{"compound": "Ta on Hf's site near the interface of monoclinic HfO2(001) on amorphous SiO2", "system": "m-HfO2, 1.0 Å from interface 2, 7×O coordination", "method": "r2SCAN", "remark": "one site in one model; the same calculation in HSE06 missed its lab check", "Fermi level above the monoclinic HfO2 VBM at which charge states +1 and 0 have equal formation energy [eV]": 4.13}